DFT results

ScAu₂Cd (space group #225), at the lattice parameters of CeAu₂Cd by r2SCAN meta-GGA -> near-Fermi-level density of states (DOS, window half-width ≈ 0.2 eV) 0.619 states/eV per atom, ⟨vF⟩ 6.374 10⁵ m/s